Computed values

non-crystalline InGaZnO4, O atom (bonded to 2 In and 2 Zn at 1.95 to 2.24 Å), undefected host, quenched structure no. 3
functional: HSE06 on r2SCAN geometries
remark: such values missed their lab check; a learned potential made the glass
NQCC C_Q for ¹⁷O: 2.21 MHz